Computed values

| compound | space group | system | method | remark | result |
|---|---|---|---|---|---|
| W2C | Pbcn | at 600 K | r²SCAN | metallic, and in good metals electrons carry most of the heat; by r2SCAN, their part is 22 W/(m K) at 300 K; the lattice part leaves out scattering by electrons, so may be too high | lattice contribution to the thermal conductivity parallel to a 7.4 W/(m K); b-direction phonon thermal conductivity k_ph 8.3 W/(m K); LTC along the c-axis 9.0 W/(m K) |
| arsenopyrite (iron arsenic sulfide) | - | 300 K | r²SCAN | - | lattice contribution to the thermal conductivity parallel to a 31 W/(m K); b-direction phonon thermal conductivity k_ph 30 W/(m K); LTC along the c-axis 31 W/(m K) |
| Li2WO6Te | P2_1/c | 300 K | r²SCAN | - | lattice contribution to the thermal conductivity parallel to a 2.6 W/(m K); b-direction phonon thermal conductivity k_ph 1.8 W/(m K); LTC along the c-axis 2.1 W/(m K) |
| PbCl2-type thorium disulfide | Pnma | 300 K | r²SCAN | - | lattice contribution to the thermal conductivity parallel to a 2.9 W/(m K); b-direction phonon thermal conductivity k_ph 2.6 W/(m K); LTC along the c-axis 2.2 W/(m K) |
| beta-CuPd | - | 600 K | r²SCAN | metallic, and in good metals electrons carry most of the heat; by r2SCAN, their part is 200 W/(m K) at 300 K; the lattice part leaves out scattering by electrons, so may be too high | κ_L 3.1 W/(m K); monoisotopic lattice thermal conductivity 3.1 W/(m K); κ_L at 100 nm grain size 2.9 W/(m K); lattice thermal diffusivity 1.0 mm²/s; isochoric heat capacity per unit volume 3.09 MJ/(m³ K); heat-capacity-weighted mean anharmonic linewidth relative to frequency (%) 7.4 |
| scandium thiophosphate | P-1 | 300 K | r2SCAN+rVV10 | - | κ_L 3.5 W/(m K); monoisotopic lattice thermal conductivity 3.5 W/(m K); κ_L at 100 nm grain size 2.4 W/(m K); lattice thermal diffusivity 2.2 mm²/s; isochoric heat capacity per unit volume 1.60 MJ/(m³ K); heat-capacity-weighted mean anharmonic linewidth relative to frequency (%) 1.8 |
| IrScFeO6 | P-31c | 300 K | r2SCAN+U | - | κ_L 5.4 W/(m K); monoisotopic lattice thermal conductivity 5.4 W/(m K); κ_L at 100 nm grain size 3.7 W/(m K); lattice thermal diffusivity 1.9 mm²/s; isochoric heat capacity per unit volume 2.89 MJ/(m³ K); heat-capacity-weighted mean anharmonic linewidth relative to frequency (%) 2.1 |
| Sr3BO3As | P6_3/mmc | 300 K | r²SCAN | - | lattice contribution to the thermal conductivity parallel to a 3.0 W/(m K); b-direction phonon thermal conductivity k_ph 3.0 W/(m K); LTC along the c-axis 2.6 W/(m K) |
| Rh3CuCa2O8 | Cm | 300 K | r²SCAN | - | lattice contribution to the thermal conductivity parallel to a 10 W/(m K); b-direction phonon thermal conductivity k_ph 12 W/(m K); LTC along the c-axis 9.2 W/(m K) |
| Fe4CoZnO8 | F-43m | 600 K | r2SCAN+U | - | κ_L 9.4 W/(m K); monoisotopic lattice thermal conductivity 9.4 W/(m K); κ_L at 100 nm grain size 5.4 W/(m K); lattice thermal diffusivity 2.6 mm²/s; isochoric heat capacity per unit volume 3.58 MJ/(m³ K); heat-capacity-weighted mean anharmonic linewidth relative to frequency (%) 4.0 |
| lead dioxide | Pnma | 600 K | r²SCAN | - | κ_L 2.8 W/(m K); monoisotopic lattice thermal conductivity 2.8 W/(m K); κ_L at 100 nm grain size 2.4 W/(m K); lattice thermal diffusivity 0.96 mm²/s; isochoric heat capacity per unit volume 2.94 MJ/(m³ K); heat-capacity-weighted mean anharmonic linewidth relative to frequency (%) 7.5 |
| Sn2Ca3O7 | Cmc2_1 | 600 K | r²SCAN | - | κ_L 2.7 W/(m K); monoisotopic lattice thermal conductivity 2.7 W/(m K); κ_L at 100 nm grain size 2.3 W/(m K); lattice thermal diffusivity 0.91 mm²/s; isochoric heat capacity per unit volume 2.98 MJ/(m³ K); heat-capacity-weighted mean anharmonic linewidth relative to frequency (%) 4.7 |
| Ca5As4 | Cmce | 600 K | r2SCAN+rVV10 | - | κ_L 1.1 W/(m K); monoisotopic lattice thermal conductivity 1.1 W/(m K); κ_L at 100 nm grain size 0.98 W/(m K); lattice thermal diffusivity 0.66 mm²/s; isochoric heat capacity per unit volume 1.64 MJ/(m³ K); heat-capacity-weighted mean anharmonic linewidth relative to frequency (%) 4.8 |
| Ti3Si | P42/n | at 300 K | r²SCAN | metallic, and in good metals electrons carry most of the heat; the lattice part leaves out scattering by electrons, so may be too high | lattice contribution to the thermal conductivity parallel to a 7.7 W/(m K); b-direction phonon thermal conductivity k_ph 7.7 W/(m K); LTC along the c-axis 10 W/(m K) |
| NiLaB3O7 | Cmme | 600 K | r2SCAN+U | - | κ_L 6.1 W/(m K); monoisotopic lattice thermal conductivity 6.1 W/(m K); κ_L at 100 nm grain size 4.9 W/(m K); lattice thermal diffusivity 1.6 mm²/s; isochoric heat capacity per unit volume 3.80 MJ/(m³ K); heat-capacity-weighted mean anharmonic linewidth relative to frequency (%) 2.3 |
| MgSb | Pbca | 300 K | r2SCAN+rVV10 | - | κ_L 2.9 W/(m K); monoisotopic lattice thermal conductivity 2.9 W/(m K); κ_L at 100 nm grain size 1.7 W/(m K); lattice thermal diffusivity 2.1 mm²/s; isochoric heat capacity per unit volume 1.39 MJ/(m³ K); heat-capacity-weighted mean anharmonic linewidth relative to frequency (%) 1.8 |